compound, space group, case, method, result
NiRuNb₂, P4/mmm, -, MS-PBEl, density of states within about 0.2 eV of the Fermi level 0.862 states/eV per atom; mean Fermi velocity 5.079 10⁵ m/s
Zn₈Mo, I4/mmm, -, DFT-PBEsol, bulk modulus 119 GPa
YAgS2, P-421m, -, DFT-PBEsol, hole mass (harmonic mean over directions) 0.627 m_e; shear modulus (Hill average) 32.90 GPa; Young's modulus (Hill average) 85.47 GPa; elastic constant C11 112.6 GPa; elastic constant C12 58.14 GPa; elastic constant C13 51.17 GPa
Zn₄Hg₂TeSSe₄, C2, -, r²SCAN+D4+SOC, formation energy -0.6 eV/atom
Sn₄PbO₉, C2, -, DFT-HSE06, density 6.227 g/cm³; mean distance to the nearest neighbour 1.988 Å; lattice constant a 7.904 Å; lattice constant b 11.73 Å; lattice constant c 5.315 Å; β of the conventional cell 116.6 °
Sc2PS, C2/m, -, r²SCAN-L, density of states within about 0.4 eV of the Fermi level 0.399 states/eV per atom
BaSiF6, R-3, -, HSE06+BSE, binding energy of the lowest direct exciton 1.782 eV; refractive index at 589 nm with excitons 1.511
ordered K₀.₄Li₀.₆I, C2/m, +3.6% shear deformation between [001] and [010], DFT-r2SCAN, energy relative to the unstrained cell 1.050 meV/atom; shear stress 0.268 GPa
AlCo₇, Fm3̄m, -, PET-OMat-S (machine-learned potential), bulk modulus 150 GPa
NaMgTlF4, I4mm, -, HSE06+BSE, binding energy of the lowest direct exciton 0.966 eV; energy of the lowest bright exciton 3.828 eV; refractive index at 589 nm with excitons 1.833
AuPd₂V, P4/mmm, uniaxial [100] strain of -1.5%, DFT-PBEsol, volume 15 Å³/atom
GaPdLaSi, R3m, -, PET-OMAD-S (machine-learned potential), elastic constant C44 51.71 GPa; Poisson's ratio (Hill average) 0.336; longitudinal speed of sound in a polycrystal 4.421 km/s; transverse speed of sound in a polycrystal 2.196 km/s; elastic Debye temperature 270.8 K